Relaxed structures from a DFT study of these cases:
- a Si vacancy with added 2 H near the interface of HfSiO4 on Si(001)
- a Si vacancy near the interface of HfSiO4 on Si(001)

They can include metastable forms and reference structures, such as a clean host or a free molecule. Learned potentials proposed many of the starting structures, and made any amorphous part.

A periodic cell (H6Hf19O88Si122, charge +2), relaxed in r2SCAN:
235
Lattice="10.8885 0 0 0 10.8885 0 -1.2979 0.0441 32.6726" pbc="T T T"
O 1.187 3.941 0.05
O 9.229 1.434 0.133
O 3.589 6.822 0.076
Si 0.244 5.238 0.421
Si 4.823 5.777 0.414
Si 5.622 10.25 0.423
Si 8.092 2.512 0.612
Si 7.426 8.651 0.587
Si 10.339 0.355 0.666
Si 2.266 2.886 0.716
Si 2.543 7.934 0.704
Si 6.47 1.243 1.74
Si 9.322 4.192 1.704
Si 6.446 6.879 1.764
Si 3.834 9.537 1.831
Si 9.175 9.57 1.85
Si 3.833 4.151 1.872
Si 1.028 1.421 2.023
Si 1.095 6.731 2.039
Si 5.176 2.685 3.12
Si 7.875 5.492 3.059
Si 7.839 0.026 3.249
Si 5.112 8.153 3.247
Si 10.542 8.175 3.192
Si 2.45 10.887 3.201
Si 10.562 2.856 3.263
Si 2.493 5.427 3.356
Si 3.798 1.378 4.54
Si 6.557 4.079 4.458
Si 9.185 6.808 4.53
Si 1.069 9.52 4.533
Si 9.215 1.417 4.56
Si 6.492 9.518 4.58
Si 1.076 4.095 4.651
Si 3.82 6.822 4.658
Si 5.128 0.009 5.924
Si 10.595 0.025 5.886
Si 7.863 2.76 5.923
Si 5.211 5.422 5.909
Si 10.564 5.481 5.933
Si 7.847 8.157 5.933
Si 2.432 2.701 5.954
Si 2.411 8.191 5.95
Si 6.515 1.357 7.249
Si 9.238 9.531 7.234
Si 1.063 1.341 7.294
Si 3.823 4.08 7.25
Si 9.24 4.088 7.293
Si 1.057 6.819 7.275
Si 6.535 6.772 7.311
Si 3.778 9.544 7.304
Si 5.161 2.719 8.614
Si 2.439 5.448 8.608
Si -0.309 8.182 8.62
Si 7.871 10.877 8.616
Si -0.295 2.716 8.668
Si 7.892 5.425 8.697
Si 5.143 8.155 8.653
Si 2.406 10.896 8.69
Si 9.211 1.33 9.996
Si 3.805 1.398 9.978
Si 6.526 4.013 10.003
Si 1.11 4.088 9.982
Si 3.779 6.787 9.997
Si 9.278 6.809 10.001
Si 1.029 9.507 10.005
Si 6.532 9.509 9.989
Si 5.162 0.035 11.313
Si 5.144 5.381 11.326
Si 7.852 2.645 11.42
Si 2.476 2.774 11.389
Si -0.232 5.454 11.368
Si 2.381 8.147 11.359
Si 7.9 8.144 11.369
Si -0.352 10.857 11.387
Si 1.081 1.356 12.611
Si 9.29 4.046 12.639
Si 6.604 6.639 12.618
Si 3.722 9.618 12.581
Si 6.46 1.287 12.815
Si 3.842 4.121 12.811
Si 1.101 6.791 12.799
Si 9.183 9.496 12.795
H 4.564 8.814 13.489
H 5.783 7.404 13.589
Si 2.408 0.042 14.005
Si -0.224 2.718 13.973
Si 7.911 5.31 14.035
Si 5.144 2.704 14.22
Si 2.644 5.646 14.214
Si -0.321 8.131 14.156
Si 7.667 10.678 14.219
Si 9.22 1.306 15.23
Si 1.163 4.107 15.361
Si 9.083 6.788 15.42
Si 1.152 9.518 15.375
Si 3.663 1.366 15.493
Si 6.612 4.013 15.539
Si 4.185 7.174 15.614
Si 6.229 9.22 15.772
Si -0.173 0.136 16.557
Si -0.47 5.258 16.577
Si 8.361 2.865 16.771
Si 5.665 5.773 16.761
Si 1.978 2.45 16.878
Si 2.741 8.566 16.878
Si 4.835 10.791 16.915
Si 7.337 7.426 16.982
O 9.423 4.077 17.113
O 0.828 1.295 17.181
O 3.71 9.754 17.649
H 10.001 10.3 17.635
O 0.27 6.097 17.721
O 5.341 0.858 18.144
O 8.222 2.002 18.105
H 5.152 5.336 18.083
O 2.007 8.116 18.235
O 2.301 2.936 18.373
O 7.683 7.509 18.561
Hf 0.581 7.147 19.335
O 3.166 0.713 19.7
Si 4.797 1.051 19.662
O -0.293 0.472 19.843
O 9.94 8.57 19.804
Hf 8.854 1.723 19.992
O 4.143 7.765 20.038
Hf 3.229 9.483 20.008
Hf 1.539 2.154 20.099
O 9.815 5.891 20.066
O -0.104 3.289 20.214
O 7.517 0.398 20.328
O 5.125 2.501 20.26
O 4.376 5.092 20.262
O 1.958 6.253 20.34
O 1.299 9.251 20.322
O 8.325 3.64 20.452
Hf 8.272 7.304 20.454
Si -0.205 9.863 20.519
O 5.212 10.575 20.512
Si 3.533 6.41 20.728
Si 9.701 4.397 20.779
Si 4.29 3.68 21.046
O 2.74 3.252 21.134
O 7.621 9.014 21.328
Si 6.636 10.383 21.487
O 7.065 6.243 21.709
O 1.403 0.992 21.936
O 9.341 1.67 22.12
O 3.175 9.799 22.103
O -0.581 9.925 22.084
O 3.647 6.637 22.302
O 9.915 4.737 22.357
O 9.313 7.384 22.401
O 4.934 3.927 22.538
O 5.739 9.263 22.634
O 6.921 0.601 22.685
Si 2.682 0.339 22.772
O 3.854 1.394 22.931
Si 8.037 1.693 23.15
Si 9.668 6.055 23.281
Hf 7.355 8.027 23.256
Hf -0.172 0.407 23.354
O 7.372 3.141 23.402
Hf 6.579 5.055 23.391
Hf 4.153 8.205 23.383
O 5.742 6.988 23.953
O 8.258 5.952 24.121
O 2.098 8.013 24.053
O 1.862 0.052 24.15
Hf 4.579 2.713 24.235
O 0.066 6.191 24.217
O 8.927 1.019 24.373
O 7.823 9.193 24.695
Si 1.364 6.834 24.912
O 5.674 1.324 25.037
O -0.226 10.028 24.978
O 5.628 4.402 25.194
O 2.471 5.682 25.227
O 3.982 9.256 25.193
O 3.009 3.125 25.351
Hf 1.754 9.447 25.761
Hf 8.874 10.35 25.83
Si 2.529 4.405 26.223
O 0.984 7.688 26.235
Si 5.916 1.121 26.601
Si 4.547 9.296 26.714
O 7.456 0.71 26.931
O 1.063 4.302 26.934
O -1.046 1.198 26.96
O 5.666 8.187 27.082
O 5.075 10.754 27.118
Hf 5.716 4.446 27.241
O 5.631 2.518 27.323
O 1.198 10.622 27.267
O 8.977 9.187 27.422
O 3.583 4.621 27.467
O 3.173 9.118 27.541
Si 0.211 0.797 27.836
O 7.63 4.742 27.752
O 1.143 2.037 28.394
Si 5.801 7.673 28.641
Hf 8.406 1.129 28.694
O 5.184 6.168 28.655
Hf 0.601 4.112 28.779
O 9.571 3.232 28.9
Si 8.465 8.916 28.92
Si 8.651 4.626 29
O 7.382 7.699 29.028
O 3.551 0.867 29.064
O -0.919 5.638 29.061
O -0.594 0.341 29.203
O 5.256 3.835 29.544
O 7.838 10.295 29.48
Si 2.321 1.716 29.576
O 1.623 5.736 29.637
O 4.903 8.589 29.604
Hf 3.34 9.796 29.646
Hf 3.674 5.065 29.687
O 7.175 2.098 29.808
O -1.087 8.537 29.827
O 2.409 3.327 29.903
O 1.609 8.78 29.924
O 7.728 4.578 30.346
Si 6.548 3.43 30.432
Hf 0.178 7.038 30.37
O 1.586 0.679 30.6
Hf 0.2 10.116 30.728
O 3.984 5.397 31.585
O 3.836 10.278 31.559
O -0.952 6.122 31.71
H 6.557 8.286 31.895
O 6.098 3.221 31.967
O -1.039 10.801 32.044
O 0.397 8.439 32.056
H 1.667 2.215 32.306

A periodic cell (H6Hf19O88Si122, charge +2), relaxed in r2SCAN:
235
Lattice="10.8885 0 0 0 10.8885 0 -1.2979 0.0441 32.6726" pbc="T T T"
O 9.234 1.406 0.146
O 1.185 3.913 0.071
O 3.589 6.795 0.09
Si 0.244 5.213 0.433
Si 4.824 5.75 0.419
Si 5.617 10.217 0.436
Si 8.094 2.484 0.616
Si 7.425 8.621 0.607
Si 10.345 0.326 0.674
Si 2.266 2.858 0.733
Si 2.541 7.91 0.71
Si 9.322 4.162 1.722
Si 6.471 1.215 1.752
Si 6.446 6.846 1.783
Si 3.837 4.123 1.884
Si 3.835 9.498 1.858
Si 9.179 9.544 1.864
Si 1.031 1.39 2.041
Si 1.094 6.708 2.05
Si 5.176 2.655 3.138
Si 7.871 5.458 3.083
Si 10.542 8.147 3.21
Si 2.449 10.856 3.227
Si 10.561 2.823 3.285
Si 5.116 8.111 3.279
Si 7.844 10.887 3.265
Si 2.493 5.398 3.367
Si 6.553 4.044 4.487
Si 9.183 6.781 4.55
Si 3.801 1.347 4.563
Si 9.218 1.385 4.591
Si 1.066 9.487 4.561
Si 6.499 9.491 4.602
Si 1.081 4.063 4.672
Si 3.822 6.77 4.691
Si 10.564 5.455 5.949
Si 5.135 10.869 5.949
Si 10.595 10.881 5.928
Si 2.435 2.667 5.983
Si 7.859 2.727 5.954
Si 5.201 5.362 5.96
Si 7.851 8.129 5.964
Si 2.42 8.158 5.971
Si 1.076 1.307 7.333
Si 6.516 1.322 7.29
Si 3.828 3.998 7.33
Si 9.237 4.068 7.31
Si 1.066 6.785 7.292
Si 6.516 6.751 7.33
Si 3.787 9.513 7.328
Si 9.237 9.501 7.285
Si 2.441 5.415 8.635
Si 5.158 2.611 8.723
Si -0.297 2.694 8.679
Si 7.873 5.408 8.702
Si 5.141 8.135 8.695
Si -0.275 8.16 8.653
Si 7.853 10.848 8.671
Si 2.433 10.856 8.733
Si 9.211 1.319 10.014
Si 6.516 4.001 10.028
Si 1.112 4.051 9.997
Si 3.764 6.771 10.028
Si 9.265 6.8 9.983
Si 3.841 1.227 10.146
Si 1.071 9.482 10.057
Si 6.509 9.485 10.068
Si -0.29 5.42 11.327
Si 5.146 5.393 11.349
Si 7.829 2.623 11.428
Si 2.501 2.735 11.393
Si 7.944 8.159 11.382
Si -0.313 10.868 11.386
Si 2.39 8.097 11.451
Si 5.13 10.672 11.623
Si 1.125 1.336 12.633
Si 9.269 4.033 12.631
Si 6.63 6.675 12.604
Si 3.812 4.128 12.801
Si 0.981 6.76 12.758
Si 9.22 9.558 12.798
Si 6.447 1.31 12.869
Si 3.714 9.211 13.05
H 5.852 7.521 13.547
Si -0.144 2.793 13.947
Si 7.913 5.335 14.017
Si 2.476 5.588 14.148
Si 2.4 10.895 14.073
Si 7.905 0.058 14.237
Si 5.131 2.778 14.242
Si -0.328 8.178 14.156
H 5.753 9.086 14.867
Si 3.82 7.388 15.021
Si 9.293 1.595 15.273
Si 1.11 4.133 15.414
Si 9.056 6.853 15.373
Si 3.65 1.422 15.487
Si 1.011 9.638 15.455
Si 6.516 4.204 15.557
Si 6.682 9.722 15.865
Si 5.498 6.237 16.311
Si -0.244 0.309 16.632
Si -0.506 5.374 16.576
Si 8.297 3.08 16.824
Si 2.725 8.679 16.776
Si 4.922 0.04 16.879
Si 2.003 2.497 16.911
Si 7.342 7.635 16.879
O 9.354 4.279 17.229
O 0.864 1.344 17.315
O 3.848 9.765 17.487
H 4.699 6.004 17.553
O 0.302 6.281 17.625
H 9.842 10.5 17.66
O 5.33 0.975 18.147
O 8.181 2.116 18.09
O 2.167 8.174 18.212
O 2.377 3.01 18.383
O 7.628 7.48 18.472
Hf 0.616 7.238 19.288
O 3.151 0.714 19.659
Si 4.775 1.086 19.658
O 9.917 8.611 19.74
O -0.311 0.509 19.824
Hf 3.239 9.479 19.938
Hf 8.842 1.772 19.967
O 9.85 5.937 19.991
Hf 1.535 2.17 20.054
O -0.104 3.314 20.143
O 4.195 7.795 20.076
O 4.368 5.107 20.23
O 1.281 9.27 20.237
O 7.514 0.428 20.285
O 5.106 2.516 20.29
O 1.975 6.317 20.289
O 8.338 3.695 20.426
Hf 8.255 7.31 20.37
Si -0.223 9.892 20.475
O 5.206 10.59 20.465
Si 9.728 4.445 20.714
Si 3.547 6.43 20.711
Si 4.262 3.708 21.035
O 2.714 3.271 21.121
O 7.605 9.021 21.249
Si 6.634 10.396 21.435
O 7.067 6.257 21.651
O 1.399 1.007 21.897
O 3.16 9.803 22.043
O -0.577 9.934 22.045
O 9.336 1.691 22.088
O 9.96 4.776 22.289
O 3.629 6.627 22.292
O 9.309 7.403 22.328
O 4.91 3.959 22.526
O 6.927 0.601 22.645
O 5.74 9.278 22.589
Si 2.679 0.344 22.725
O 3.854 1.395 22.904
Si 8.032 1.699 23.12
Si 9.678 6.083 23.216
Hf 7.357 8.04 23.188
Hf -0.171 0.416 23.32
Hf 4.151 8.217 23.338
O 7.354 3.143 23.363
Hf 6.578 5.071 23.35
O 5.749 7 23.899
O 2.104 8.021 24.023
O 1.863 0.049 24.105
O 8.268 5.961 24.053
Hf 4.585 2.719 24.205
O 0.064 6.223 24.169
O 8.924 1.022 24.341
O 7.846 9.184 24.643
Si 1.364 6.843 24.88
O -0.222 10.041 24.946
O 5.685 1.332 25.009
O 5.643 4.412 25.171
O 2.456 5.682 25.21
O 3.987 9.242 25.169
O 3.021 3.132 25.33
Hf 1.759 9.453 25.728
Hf 8.874 10.344 25.798
Si 2.531 4.407 26.207
O 0.983 7.7 26.201
Si 5.919 1.12 26.573
Si 4.547 9.291 26.694
O 7.457 0.703 26.907
O -1.044 1.187 26.945
O 1.07 4.29 26.926
O 5.665 8.181 27.069
O 5.075 10.753 27.083
Hf 5.721 4.443 27.216
O 1.204 10.621 27.237
O 5.633 2.515 27.301
O 8.98 9.182 27.395
O 3.589 4.622 27.45
O 3.178 9.117 27.528
O 7.633 4.73 27.743
Si 0.214 0.785 27.82
O 1.145 2.021 28.388
O 5.191 6.156 28.646
Si 5.806 7.663 28.625
Hf 8.409 1.112 28.673
Hf 0.605 4.097 28.77
O 9.574 3.216 28.888
Si 8.473 8.902 28.895
Si 8.652 4.608 28.992
O 7.389 7.687 29.003
O 3.554 0.847 29.067
O -0.918 5.62 29.06
O -0.589 0.32 29.187
O 5.257 3.817 29.545
O 7.844 10.279 29.459
Si 2.322 1.699 29.571
O 1.624 5.721 29.635
O 4.911 8.577 29.595
Hf 3.344 9.775 29.645
Hf 3.682 5.05 29.682
O 7.178 2.078 29.793
O -1.083 8.518 29.811
O 2.413 3.312 29.893
O 1.609 8.766 29.917
O 7.731 4.556 30.34
Si 6.552 3.406 30.426
Hf 0.175 7.016 30.37
O 1.583 0.666 30.596
Hf 0.199 10.1 30.72
O 3.982 5.378 31.585
O 3.826 10.242 31.573
O -0.945 6.094 31.718
H 6.556 8.253 31.916
O 6.11 3.191 31.964
O -1.033 10.778 32.049
O 0.405 8.419 32.055
H 1.664 2.188 32.319

A periodic cell (H6Hf19O88Si122, charge +3, net moment 1 μB), relaxed in r2SCAN:
235
Lattice="10.8885 0 0 0 10.8885 0 -1.2979 0.0441 32.6726" pbc="T T T"
O 1.213 3.926 0.074
O 3.616 6.817 0.11
O 9.254 1.426 0.161
Si 0.27 5.224 0.418
Si 4.845 5.762 0.411
Si 5.633 10.234 0.42
Si 8.114 2.507 0.616
Si 7.447 8.64 0.59
Si 10.363 0.342 0.681
Si 2.295 2.864 0.72
Si 2.552 7.924 0.7
Si 6.491 1.23 1.749
Si 9.352 4.183 1.732
Si 6.474 6.863 1.771
Si 3.852 9.521 1.848
Si 3.861 4.134 1.881
Si 9.195 9.555 1.866
Si 1.059 1.408 2.043
Si 1.111 6.719 2.054
Si 5.206 2.673 3.13
Si 7.9 5.484 3.072
Si 10.566 8.165 3.204
Si 2.477 10.871 3.217
Si 7.867 0.02 3.257
Si 10.592 2.84 3.276
Si 5.136 8.132 3.254
Si 2.514 5.404 3.356
Si 6.578 4.072 4.474
Si 9.207 6.801 4.548
Si 3.824 1.371 4.555
Si 9.235 1.409 4.581
Si 1.09 9.512 4.552
Si 6.516 9.513 4.589
Si 1.098 4.085 4.673
Si 3.836 6.81 4.668
Si 10.622 0.015 5.901
Si 7.888 2.753 5.936
Si 5.23 5.406 5.918
Si 10.59 5.474 5.944
Si 7.875 8.152 5.942
Si 5.158 10.89 5.933
Si 2.462 2.69 5.966
Si 2.436 8.179 5.96
Si 1.089 1.335 7.308
Si 6.532 1.361 7.266
Si 3.842 4.073 7.274
Si 9.255 4.093 7.305
Si 1.075 6.819 7.29
Si 6.542 6.78 7.313
Si 3.804 9.538 7.31
Si 9.259 9.531 7.254
Si 5.183 2.709 8.643
Si 2.467 5.452 8.618
Si -0.277 8.182 8.639
Si 7.887 10.874 8.624
Si -0.27 2.717 8.662
Si 7.904 5.435 8.694
Si 5.167 8.157 8.667
Si 2.445 10.883 8.696
Si 9.227 1.342 9.986
Si 3.838 1.366 10.011
Si 1.129 4.092 9.976
Si 6.525 4.051 10.019
Si 3.794 6.801 10.015
Si 9.271 6.829 10.005
Si 1.076 9.502 10.024
Si 6.544 9.518 10.01
Si -0.227 5.461 11.336
Si 7.867 2.664 11.395
Si 2.503 2.767 11.369
Si 5.157 5.42 11.367
Si 2.43 8.146 11.412
Si 7.909 8.16 11.395
Si -0.315 10.869 11.356
Si 5.191 10.891 11.387
Si 1.093 1.376 12.587
Si 9.29 4.07 12.607
Si 6.594 6.699 12.682
Si 3.753 9.599 12.7
Si 6.492 1.337 12.819
Si 3.849 4.101 12.801
Si 1.08 6.785 12.784
Si 9.237 9.528 12.769
H 5.816 7.474 13.682
H 4.489 8.842 13.758
Si -0.216 2.744 13.933
Si 2.4 0.087 14.009
Si 7.935 5.322 14.023
Si -0.3 8.152 14.137
Si 5.169 2.734 14.232
Si 2.487 5.471 14.184
Si 7.853 10.84 14.185
Si 9.314 1.424 15.252
Si 1.081 4.028 15.389
Si 9.108 6.806 15.381
Si 1.15 9.549 15.36
Si 3.683 1.386 15.482
Si 6.633 4.06 15.545
Si 3.665 6.681 15.807
Si 6.775 9.695 15.951
Si -0.155 0.156 16.583
Si -0.466 5.314 16.602
Si 5.663 5.879 16.678
Si 8.387 2.942 16.809
Si 2.006 2.425 16.913
Si 7.362 7.558 16.875
Si 2.705 8.569 16.867
Si 4.919 10.823 16.861
O 9.401 4.183 17.202
O 0.894 1.242 17.261
O 3.881 9.638 17.438
H 9.971 10.317 17.623
O 0.336 6.223 17.653
O 5.285 0.882 18.139
O 8.238 2.015 18.092
H 5.379 5.555 18.101
O 1.976 8.362 18.304
O 2.325 2.95 18.391
O 7.642 7.498 18.473
Hf 0.552 7.204 19.34
O 3.103 0.648 19.649
Si 4.734 1.027 19.651
O 9.876 8.595 19.778
O -0.314 0.454 19.858
Hf 8.827 1.718 19.999
O 9.801 5.9 19.993
O 4.13 7.769 20.002
Hf 3.149 9.454 20.049
Hf 1.5 2.13 20.088
O -0.132 3.28 20.162
O 4.337 5.075 20.235
O 7.477 0.4 20.309
O 5.05 2.473 20.261
O 1.95 6.273 20.269
O 8.305 3.649 20.417
Hf 8.216 7.296 20.389
O 1.222 9.171 20.459
O 5.163 10.563 20.502
Si -0.267 9.85 20.556
Si 9.686 4.407 20.721
Si 3.52 6.411 20.691
Si 4.235 3.67 21.035
O 2.686 3.237 21.132
O 7.562 8.996 21.271
Si 6.594 10.374 21.463
O 7.031 6.234 21.657
O 1.373 0.971 21.931
O 9.306 1.684 22.117
O 3.149 9.793 22.12
O -0.688 9.942 22.107
O 9.919 4.748 22.293
O 3.612 6.649 22.265
O 9.283 7.376 22.329
O 4.892 3.93 22.519
O 5.712 9.253 22.622
O 6.896 0.579 22.669
Si 2.652 0.335 22.784
O 3.826 1.388 22.928
Si 7.998 1.68 23.143
Si 9.653 6.058 23.222
Hf 7.336 8.018 23.213
Hf -0.207 0.412 23.366
O 7.316 3.123 23.383
Hf 6.552 5.051 23.353
Hf 4.133 8.192 23.381
O 5.726 6.972 23.921
O 2.079 8.009 24.046
O 8.242 5.945 24.059
O 1.831 0.054 24.16
Hf 4.576 2.707 24.219
O 0.044 6.203 24.167
O 8.889 1.011 24.369
O 7.819 9.163 24.666
Si 1.337 6.825 24.891
O 5.666 1.317 25.029
O -0.251 10.027 24.981
O 5.62 4.404 25.177
O 2.441 5.672 25.21
O 3.959 9.241 25.192
O 3.011 3.12 25.341
Hf 1.728 9.434 25.759
Hf 8.84 10.328 25.821
Si 2.52 4.399 26.209
O 0.953 7.674 26.218
Si 5.898 1.114 26.593
Si 4.529 9.289 26.711
O 7.433 0.688 26.93
O 1.057 4.286 26.925
O -1.066 1.178 26.956
O 5.655 8.187 27.084
O 5.046 10.753 27.107
Hf 5.711 4.443 27.216
O 5.629 2.515 27.317
O 1.173 10.591 27.281
O 8.956 9.173 27.418
O 3.577 4.618 27.455
O 3.16 9.104 27.546
O 7.622 4.74 27.741
Si 0.191 0.78 27.832
O 1.132 2.018 28.384
O 5.177 6.155 28.646
Si 5.789 7.663 28.638
Hf 8.388 1.116 28.686
Hf 0.594 4.096 28.767
O 9.562 3.228 28.887
Si 8.449 8.905 28.918
Si 8.643 4.622 28.986
O 7.368 7.688 29.032
O 3.547 0.849 29.064
O -0.924 5.633 29.055
O -0.613 0.338 29.208
O 7.826 10.285 29.482
Si 2.313 1.7 29.563
O 5.249 3.819 29.556
O 1.618 5.722 29.631
O 4.888 8.572 29.609
Hf 3.328 9.779 29.637
Hf 3.672 5.049 29.672
O 7.175 2.087 29.822
O -1.1 8.527 29.826
O 2.4 3.311 29.892
O 1.592 8.759 29.916
O 7.726 4.575 30.338
Hf 0.175 7.026 30.344
Si 6.55 3.425 30.432
O 1.581 0.658 30.589
Hf 0.19 10.102 30.715
O 3.984 5.386 31.579
O 3.829 10.256 31.567
O -0.933 6.106 31.714
H 6.583 8.278 31.899
O 6.123 3.224 31.98
O 0.409 8.421 32.056
O -1.019 10.783 32.064
H 1.686 2.194 32.303

A periodic cell (H6Hf19O88Si122, charge +4), relaxed in r2SCAN:
235
Lattice="10.8885 0 0 0 10.8885 0 -1.2979 0.0441 32.6726" pbc="T T T"
O 1.192 3.941 0.089
O 3.606 6.835 0.127
O 9.239 1.444 0.181
Si 0.255 5.245 0.415
Si 4.833 5.775 0.41
Si 5.618 10.246 0.428
Si 8.097 2.527 0.62
Si 7.436 8.652 0.593
Si 10.35 0.359 0.688
Si 2.279 2.879 0.722
Si 2.536 7.94 0.702
Si 9.337 4.206 1.744
Si 6.473 1.248 1.758
Si 6.459 6.88 1.778
Si 3.846 4.148 1.886
Si 3.835 9.537 1.863
Si 9.178 9.569 1.874
Si 1.047 1.428 2.055
Si 1.093 6.737 2.064
Si 5.19 2.693 3.134
Si 7.878 5.501 3.081
Si 10.549 8.183 3.208
Si 2.456 10.887 3.226
Si 7.851 0.04 3.259
Si 10.571 2.86 3.281
Si 5.116 8.149 3.262
Si 2.495 5.42 3.357
Si 6.572 4.076 4.485
Si 3.824 1.375 4.559
Si 9.234 1.411 4.587
Si 9.204 6.805 4.554
Si 1.083 9.514 4.561
Si 6.519 9.513 4.593
Si 1.098 4.085 4.679
Si 3.832 6.811 4.677
Si 10.614 0.02 5.907
Si 7.881 2.759 5.936
Si 5.222 5.414 5.924
Si 10.579 5.478 5.945
Si 7.872 8.161 5.949
Si 5.15 10.895 5.929
Si 2.454 2.694 5.969
Si 2.423 8.181 5.962
Si 1.1 1.322 7.311
Si 6.546 1.344 7.262
Si 3.849 4.061 7.278
Si 9.265 4.079 7.306
Si 1.081 6.805 7.294
Si 6.554 6.772 7.317
Si 3.816 9.522 7.304
Si 9.275 9.522 7.263
Si 5.189 2.696 8.63
Si 2.466 5.441 8.615
Si -0.271 8.173 8.646
Si 7.892 10.868 8.623
Si -0.264 2.708 8.657
Si 7.91 5.428 8.688
Si 5.171 8.151 8.661
Si 2.454 10.87 8.689
Si 3.858 1.343 10.003
Si 9.248 1.321 9.983
Si 6.547 4.022 10.005
Si 1.141 4.071 9.975
Si 3.813 6.778 10.009
Si 9.282 6.809 10.009
Si 1.108 9.479 10.03
Si 6.561 9.498 10.008
Si 2.514 2.739 11.348
Si -0.221 5.441 11.326
Si 5.171 5.391 11.338
Si -0.295 10.851 11.34
Si 7.888 2.656 11.383
Si 2.466 8.123 11.416
Si 7.907 8.14 11.39
Si 5.213 10.876 11.378
Si 1.109 1.355 12.579
Si 9.305 4.055 12.614
Si 6.596 6.66 12.675
Si 3.783 9.589 12.71
Si 6.505 1.34 12.808
Si 3.875 4.061 12.776
Si 1.078 6.773 12.771
Si 9.263 9.502 12.753
H 5.766 7.41 13.655
H 4.554 8.889 13.793
Si -0.197 2.724 13.907
Si 2.417 0.072 13.991
Si 7.941 5.309 14.018
Si 2.483 5.426 14.124
Si -0.294 8.133 14.125
Si 7.883 10.83 14.143
Si 5.187 2.724 14.227
Si 9.329 1.428 15.273
Si 1.151 9.543 15.338
Si 1.081 3.997 15.416
Si 9.131 6.776 15.389
Si 3.696 1.375 15.468
Si 6.654 4.042 15.555
Si 3.608 6.599 15.805
Si 6.853 9.763 15.97
Si -0.142 0.137 16.578
Si -0.449 5.302 16.61
Si 5.664 5.891 16.621
Si 8.396 2.94 16.823
Si 4.936 10.837 16.842
Si 2.027 2.391 16.915
Si 7.388 7.572 16.852
Si 2.688 8.583 16.852
O 9.417 4.173 17.224
O 0.913 1.21 17.265
O 3.95 9.576 17.3
O 0.39 6.208 17.642
H 9.97 10.287 17.604
O 5.279 0.857 18.144
O 8.237 1.992 18.09
H 5.305 5.68 18.054
O 1.984 8.373 18.287
O 2.346 2.922 18.39
O 7.627 7.505 18.449
Hf 0.56 7.203 19.333
O 3.101 0.612 19.64
Si 4.727 1.012 19.656
O 9.875 8.591 19.764
O -0.314 0.444 19.858
Hf 8.827 1.709 20.005
O 9.805 5.898 19.967
O 4.132 7.769 19.97
Hf 1.499 2.116 20.09
O -0.125 3.271 20.147
O 4.339 5.072 20.228
Hf 3.159 9.452 20.153
O 7.468 0.395 20.31
O 5.039 2.463 20.254
O 1.959 6.277 20.26
O 8.312 3.645 20.402
Hf 8.214 7.291 20.384
O 1.218 9.153 20.467
O 5.157 10.558 20.523
Si -0.272 9.84 20.558
Si 9.695 4.404 20.701
Si 3.532 6.415 20.679
Si 4.233 3.667 21.032
O 2.684 3.231 21.126
O 7.561 8.989 21.267
Si 6.597 10.368 21.472
O 7.032 6.23 21.644
O 1.376 0.962 21.936
O 9.302 1.678 22.114
O -0.692 9.936 22.107
O 3.623 6.681 22.247
O 3.147 9.798 22.174
O 9.933 4.748 22.272
O 9.289 7.37 22.304
O 4.893 3.933 22.514
O 5.713 9.24 22.628
O 6.897 0.571 22.676
Si 2.647 0.353 22.818
O 3.826 1.4 22.932
Si 7.998 1.674 23.146
Si 9.665 6.056 23.203
Hf 7.348 8.009 23.212
Hf -0.213 0.405 23.374
O 7.32 3.12 23.378
Hf 6.561 5.042 23.35
Hf 4.152 8.18 23.421
O 5.74 6.961 23.932
O 8.253 5.945 24.04
O 2.09 8.014 24.059
O 1.821 0.078 24.188
Hf 4.572 2.719 24.227
O 0.053 6.211 24.15
O 8.889 1.009 24.371
O 7.827 9.16 24.658
Si 1.338 6.829 24.893
O 5.657 1.324 25.033
O -0.256 10.021 24.986
O 5.624 4.407 25.172
O 2.443 5.675 25.209
O 3.958 9.258 25.208
O 3.008 3.124 25.348
Hf 1.721 9.435 25.775
Hf 8.835 10.325 25.829
Si 2.516 4.404 26.212
O 0.947 7.672 26.221
Si 5.894 1.125 26.598
Si 4.524 9.31 26.727
O 7.425 0.686 26.928
O 1.051 4.297 26.924
O 9.813 1.181 26.957
O 5.652 8.211 27.099
O 5.031 10.776 27.123
Hf 5.709 4.457 27.217
O 5.642 2.53 27.321
O 1.154 10.584 27.3
O 8.943 9.17 27.423
O 3.573 4.625 27.458
O 3.152 9.114 27.558
O 7.615 4.764 27.744
Si 0.18 0.788 27.838
O 1.124 2.026 28.383
O 5.165 6.168 28.648
Hf 8.374 1.13 28.686
Si 5.779 7.676 28.651
Hf 0.586 4.106 28.766
O 9.553 3.245 28.883
Si 8.435 8.916 28.925
Si 8.636 4.64 28.988
O 3.537 0.858 29.076
O -0.93 5.65 29.059
O 7.356 7.699 29.051
O -0.629 0.359 29.217
O 7.814 10.299 29.482
Si 2.302 1.711 29.566
O 5.243 3.833 29.56
O 1.611 5.735 29.63
O 4.874 8.581 29.623
Hf 3.314 9.788 29.643
Hf 3.664 5.06 29.669
O 7.171 2.099 29.837
O -1.112 8.544 29.833
O 2.389 3.322 29.893
O 1.575 8.769 29.923
O 7.721 4.59 30.341
Hf 0.168 7.042 30.335
Si 6.545 3.441 30.434
O 1.567 0.671 30.594
Hf 0.174 10.117 30.717
O 3.971 5.402 31.582
O 3.809 10.264 31.58
O -0.94 6.127 31.717
H 6.572 8.29 31.903
O 6.115 3.247 31.986
O 0.396 8.438 32.063
O -1.027 10.802 32.078
H 1.662 2.208 32.3
